Simulation summary

r2SCAN+rVV10 predicts that an interstitial Ag atom in orthorhombic Sb2Se3 (Pnma) has a nearest-neighbour Ag–Se distance, charge state +3 of 2.52 Å, a nearest-neighbour Ag–Se distance, charge state +1 of 2.51 Å and a nearest-neighbour Ag–Se distance, charge state -1 of 2.62 Å.
DFT-HSE06 gives Ag replacing Ge in cristobalite-like GeSe2 (I-42d) (remark: this charge state isn't settled) a nearest-neighbour Ag–Se distance, charge state 0 of 2.49 Å, a displacement of Ag from the lattice site in charge state 0 of 1.87 Å, a nearest-neighbour Ag–Se distance, charge state -1 of 2.49 Å, a displacement of Ag from the lattice site in charge state -1 of 1.72 Å, a nearest-neighbour Ag–Se distance, charge state -2 of 2.56 Å and a displacement of Ag from the lattice site in charge state -2 of 0.03 Å.